| Crystal | Space group | Case | Functional | Remark | Formation enthalpy [eV/atom] |
|---|---|---|---|---|---|
| SnTe | Pnma | sheet, 1 layer | PET-MAD-S 1.6 (machine-learned potential) | doubtful: it includes the strain energy of another functional's geometry | -0.2 |
| As3Se2SCl3 | No. 146 | - | PBEsol+D3 | - | -0.6 |
| RuRhCoAl3 | No. 156 | - | HSE06 hybrid DFT | doubtful: it includes the strain energy of another functional's geometry | -0.9 |
| Al2In3NAs3Sb | No. 8 | - | DFT (PBEsol) | - | -0.2 |